Simulation summary

Formula; Symmetry; Theory; Result
Cu4Ge; I4/m; DFT-r2SCAN; C16 -26.5 GPa
CuCNH2S2; P212121; DFT-r2SCAN; "C44 12.5 GPa; C55 18.8 GPa; C66 22.2 GPa"